First-principles data

LiRuO2 (Pnnm), (010) surface, ending in half a plane of O over LiRu by r2SCAN → work function 6.12 eV
Pt8 V1(100) surface (I4/mmm, tetragonal), outermost layer Pt, subsurface 2 Pt by r2SCAN → work function 5.31 eV
Cu4 Gd1 In1(100) surface (F-43m, cubic), outermost layer 2 Cu, subsurface In by r2SCAN → work function 4.15 eV
L12 MgAg3(110) surface, outermost layer 2 Ag, subsurface MgAg by r2SCAN → work function 4.18 eV
In3 Ru1(001) surface (P42/mnm, tetragonal), outermost layer In, subsurface In by r2SCAN → work function 3.66 eV
Mn3Co4Ga (I4/mmm), (101) surface, ending in Co over Mn, Co and Mn by r2SCAN → work function 4.26 eV
LaNi2P2 (I4/mmm), (001) surface, ending in La over P by r2SCAN → work function 2.89 eV
Ba4 Cu5 Fe1 O14 Y2(130) surface (Cmmm, orthorhombic), outermost layer half a plane of O, subsurface O, O, O, BaCu and YCu by r2SCAN → work function 5.00 eV
Al1 Au4 Mg1(20-1) surface (C2/m, monoclinic), outermost layer half a plane of Au, subsurface Mg by r2SCAN → work function 4.33 eV
L10 PtZn (P4/mmm), (100) surface, ending in half a plane of Pt over Zn by r2SCAN → work function 4.34 eV
Cr3Ir (Pm-3n), (110) surface, ending in half a plane of Cr over Cr and Ir by r2SCAN → work function 4.04 eV
Ca1 Si3(100) surface (I4/mmm, tetragonal), outermost layer 4 Si, subsurface Si by r2SCAN → work function 4.04 eV
Ta1 W7(211) surface (Im-3m, cubic), outermost layer half a plane of W, subsurface TaW3 by r2SCAN → work function 4.42 eV
Ni1 S8 Ti4(100) surface (C2/m, monoclinic), outermost layer S, subsurface S and NiTi2 by r2SCAN → work function 5.31 eV
HoIn3 (Pm-3m), (100) surface, ending in HoIn over 2 In by r2SCAN → work function 3.48 eV
Ge3 V5(100) surface (I4/mcm, tetragonal), outermost layer V, subsurface Ge by r2SCAN → work function 3.54 eV